When a (100)-oriented surface of orthorhombic TaAsTe [Immm, no. 71] (film thickness 7.1 Å) is calculated with r2SCAN meta-GGA, the surface energy is 1.0 J/m2.
We ran PET-OMat-S (machine-learned potential) on a (110)-oriented surface of tetragonal Y5Te [P4/mmm, no. 123] (film thickness 10.7 Å) and found that its surface energy is 0.7 J/m2.
We ran r²SCAN+SOC on a (11-20)-oriented surface of rhombohedral ZrInSeS [R3m, no. 160] (film thickness 7.2 Å) and found that its surface energy is 0.6 J/m2.
When the (110) surface of IrCo2Ga [F-43m] (8.2 Å film) is calculated with vdW-DF (remark: doubtful: it includes the strain energy of another functional's geometry), the surface energy is 1.6 J/m2.
We ran r²SCAN+D4 on a (101)-oriented surface of tetragonal AuCuIn4 [P4/mmm, no. 123] (film thickness 11.1 Å) and found that its surface energy is 0.9 J/m2.
When a (0001)-oriented surface of rhombohedral AuCu2Sn4 [R-3m, no. 166] (film thickness 8.9 Å) is calculated with optB88-vdW (remark: doubtful: it includes the strain energy of another functional's geometry), the surface energy is 0.7 J/m2.
When a (010)-oriented surface of orthorhombic CaMgAuIn [Cmc21, no. 36] (film thickness 10.4 Å) is calculated with PET-MAD-S 1.6 (machine-learned potential), the surface energy is 0.8 J/m2.
We ran MS-PBEl on a (001)-oriented surface of orthorhombic Ti2VGe6 [C222, no. 21] (film thickness 20.0 Å) (remark: doubtful: it includes the strain energy of another functional's geometry) and found that its surface energy is 1.6 J/m2.
When the (110) surface of Ca4Al2N [I41/amd] (6.8 Å film) is calculated with DFT-LDA (remark: doubtful: it includes the strain energy of another functional's geometry), the surface energy is 1.0 J/m2.
When a (100)-oriented surface of monoclinic Cs2CdAsH [P21/m, no. 11] (film thickness 7.2 Å) is calculated with DFT (PBEsol), the surface energy is 0.1 J/m2.
When the (010) surface of NiCu5Al6 [Cmmm] (12.3 Å film) is calculated with HSE06 hybrid DFT (remark: doubtful: it includes the strain energy of another functional's geometry), the surface energy is 0.8 J/m2.
When a (100)-oriented surface of tetragonal SrCo2N2 [I4/mcm, no. 140] (film thickness 12.0 Å) is calculated with r²SCAN+rVV10, the surface energy is 2.3 J/m2.
When the (100) surface of RuRh2Pt [I-4m2] (9.5 Å film) is calculated with TM (remark: doubtful: it includes the strain energy of another functional's geometry), the surface energy is 3.1 J/m2.
We ran r2SCAN meta-GGA on a (010)-oriented surface of monoclinic ordered K0.4Li0.6Br [C2/m, no. 12] (film thickness 6.3 Å) and found that its surface energy is 0.3 J/m2.
When a (001)-oriented surface of orthorhombic MgScPt [Pnma, no. 62] (film thickness 8.3 Å) is calculated with DFT (PBEsol), the surface energy is 1.3 J/m2.
When a (10-10)-oriented surface of hexagonal YbCuBi [P63mc, no. 186] (film thickness 7.9 Å) is calculated with HSE06 hybrid DFT (remark: doubtful: it includes the strain energy of another functional's geometry), the surface energy is 0.9 J/m2.